First-principles data

Formula, Space group, Case, Method, Remark, Result
CoW, "Pm-3m, cubic", -, WC, not the ground state; doubtful, mean Fermi velocity 2.820 10⁵ m/s
lanthanum zirconium oxide (La2Zr2O7), "C2/m, monoclinic", lattice parameters set to Y2Zr2O7 values, HSE06 hybrid DFT, -, calculated smallest direct gap 5.539 eV
HfMoSi2C4, P3m1, -, r2SCAN meta-GGA, -, volume 12.3 Å³ per atom
Mg2BiPO6, "Cmcm, orthorhombic", -, r²SCAN+D3(BJ), doubtful: it includes the strain energy of another functional's geometry, energy of formation -2.53 eV per atom
HgGeF6, "R-3, rhombohedral", -, r2SCAN meta-GGA, without LO-TO splitting, top optical phonon 633 cm⁻¹
Zr2TiGeO8, Imm2, -, MACE-MPA-0 (machine-learned potential), -, volume 11.8 Å³ per atom
Sn4SSeTe2, "R3m, rhombohedral", ε_biax = +1.2% in the (11-20) plane, DFT (PBEsol), -, "energy relative to the unstrained cell 2.281 meV/atom; mean in-plane stress, positive in tension 1.093 GPa"
Zr2IrCo3, "R-3m, rhombohedral", -, MN12-L, -, density of states within about 0.2 eV of the Fermi level 1.081 states/eV per atom
Cu3Ga3S3Te2Se, "P31m, trigonal", -, r²SCAN+D3(BJ), -, energy of formation -0.30 eV per atom
Y3N, R-3c, -, r2SCAN meta-GGA, -, density of states within about 0.2 eV of the Fermi level 1.080 states/eV per atom
Cd2SnSiAs4, "I-4, tetragonal", -, SOGGA, -, energy of formation -0.06 eV per atom
Ba3Hf2PbO9, "P-3m1, trigonal", -, SevenNet-l3i5 (machine-learned potential), -, volume 15.3 Å³ per atom